With HSE06 on r2SCAN geometries, we obtain for a Ga atom (neighbours O at 1.86, 1.86 and 1.89 Å; H at 1.57 Å; nearest metal In at 2.97 Å; 1.57 Å from the defect) at an O vacancy holding one H (charge +1; as H on metal; the missing O was bonded to 2 In and 1 Ga; nearest metals Ga at 1.7 Å, In at 2.1 Å, Zn at 3.3 Å, In at 3.4 Å and In at 3.6 Å) in low-density a-InGaZnO$_4$ model with ρ = 4.75 g·cm⁻³ (remark: such values missed their lab check; a learned potential made the glass; includes a lasting rearrangement of the glass) a C_Q(⁷¹Ga) of -18.2 MHz and an EFG tensor asymmetry of 0.33.